Computed values

Q: What does HSE give for Bi at a substitutional site adjacent to S at a substitutional site in Si (charge 0, spin 1/2, about Cs symmetry, nucleus: Si with 4 Si at 2.36 to 2.37 Å, 5.87 Å from the atom with the most spin, mean of 2 alike) (remark: probably depends on the cell's size)?
A: The net spin within the atom's Voronoi cell is 0.008 electrons, the l = 0 projected spin population in the atom's PAW sphere is 0.002 electrons and the p-orbital spin population in the atom's PAW sphere is 0.001 electrons.